Task: estimate the r2SCAN with a full core hole result for a random O atom in amorphous InGaZnO_x (In/Ga/Zn molar ratio 3/2/1) (non-defective) (remark: such values missed their lab check; a learned potential made the glass).
Answer: E_centroid (O K-edge XAS, 528–548 eV, 1 eV broadening, calibrated to expt. ZnO peak, avg. of the 4 sites bonded to 2 In + 1 Ga + 1 Zn) 538.48 eV, O K-edge XAS centroid (528–548 eV, 1 eV broadening, calibrated to the measured ZnO peak), averaged over the 3 sites bonded to 2 In and 1 Zn 538.33 eV, O K-edge XAS centroid (528–548 eV, 1 eV broadening, calibrated to the measured ZnO peak), averaged over the 7 sites bonded to 3 In and 1 Ga 538.56 eV, O K-edge XAS centroid (528–548 eV, 1 eV broadening, calibrated to the measured ZnO peak), averaged over the 5 sites bonded to 3 In and 1 Zn 538.25 eV, spectral center of mass of the oxygen K-edge XAS within 528–548 eV, after 1 eV broadening and alignment to the measured ZnO peak, mean over the 5 oxygen sites 4-fold coordinated by indium 538.44 eV and O K-edge XAS centroid (528–548 eV, 1 eV broadening, calibrated to the measured ZnO peak), averaged over the 3 sites bonded to 1 In and 2 Ga 538.94 eV

Task: estimate the r2SCAN with a full core hole result for a random O atom in amorphous InGaZnO_x (In/Ga/Zn molar ratio 2/1/1) (non-defective) (remark: such values missed their lab check; a learned potential made the glass).
Answer: E_centroid (O K-edge XAS, 528–548 eV, 1 eV broadening, calibrated to expt. ZnO peak, avg. of the 8 sites bonded to 2 In + 1 Ga + 1 Zn) 538.54 eV, spectral center of mass of the oxygen K-edge XAS within 528–548 eV, after 1 eV broadening and alignment to the measured ZnO peak, mean over the 6 oxygen sites 3-fold coordinated by indium 538.21 eV, O K-edge XAS centroid (528–548 eV, 1 eV broadening, calibrated to the measured ZnO peak), averaged over the 7 sites bonded to 3 In and 1 Ga 538.39 eV, O K-edge XAS centroid (528–548 eV, 1 eV broadening, calibrated to the measured ZnO peak), averaged over the 7 sites bonded to 3 In and 1 Zn 538.26 eV, spectral center of mass of the oxygen K-edge XAS within 528–548 eV, after 1 eV broadening and alignment to the measured ZnO peak, mean over the 7 oxygen sites 4-fold coordinated by indium 538.22 eV and O K-edge XAS centroid (528–548 eV, 1 eV broadening, calibrated to the measured ZnO peak), averaged over the 6 sites bonded to 1 In and 2 Ga 538.59 eV

Q: What does r2SCAN with a full core hole give for a hydroxyl's O at interstitial H (charge +1) in amorphous InGaZnO_x (In/Ga/Zn molar ratio 2/2/1) (remark: such values missed their lab check; a learned potential made the glass; some sites include a lasting rearrangement of the glass)?
A: The O K-edge XAS centroid (528–548 eV, 1 eV broadening, calibrated to the measured ZnO peak), averaged over the 3 sites bonded to 2 In and 1 Ga is 539.33 eV, the O K-edge XAS centroid (528–548 eV, 1 eV broadening, calibrated to the measured ZnO peak), averaged over the 4 sites bonded to 2 In and 1 Zn is 539.35 eV, the spectral center of mass of the oxygen K-edge XAS within 528–548 eV, after 1 eV broadening and alignment to the measured ZnO peak, mean over the 4 oxygen sites 3-fold coordinated by indium is 539.30 eV, the O K-edge XAS centroid (528–548 eV, 1 eV broadening, calibrated to the measured ZnO peak), averaged over the 5 sites bonded to 1 In and 1 Ga is 539.74 eV, the E_centroid (O K-edge XAS, 528–548 eV, 1 eV broadening, calibrated to expt. ZnO peak, avg. of the 4 sites bonded to 1 In + 1 Ga + 1 Zn) is 539.35 eV and the O K-edge XAS centroid (528–548 eV, 1 eV broadening, calibrated to the measured ZnO peak), averaged over the 3 sites bonded to 1 In and 1 Zn is 539.16 eV.

Q: What does LAK with a full core hole on r2SCAN geometries give for the O atom (of those within 4 Å) whose 1s level changes most at an O vacancy (charge +2) in amorphous InGaZnO_x (In/Ga/Zn molar ratio 1/4/1) (remark: such values missed their lab check; a learned potential made the glass; most sites include a lasting rearrangement of the glass)?
A: The centroid energy E_c of the O K-edge X-ray absorption spectrum (integration window 528–548 eV, 1 eV broadening, measured ZnO peak as energy calibrant, largest value for 34 sites) is 539.21 eV, the O K-edge NEXAFS centroid variability between sites (1 SD, n = 34) is 0.30 eV, the O K-edge XAS centroid (528–548 eV, 1 eV broadening, calibrated to the measured ZnO peak), averaged over the 4 sites bonded to 2 Ga and 1 Zn is 538.67 eV, the spectral center of mass of the oxygen K-edge XAS within 528–548 eV, after 1 eV broadening and alignment to the measured ZnO peak, mean over the 11 oxygen sites 3-fold coordinated by gallium is 538.75 eV, the O K-edge XAS centroid (528–548 eV, 1 eV broadening, calibrated to the measured ZnO peak), averaged over the 3 sites bonded to 1 Ga and 2 Zn is 538.60 eV and the O K-edge XAS centroid (528–548 eV, 1 eV broadening, calibrated to the measured ZnO peak), averaged over the 3 sites bonded to 2 In and 2 Ga is 538.48 eV.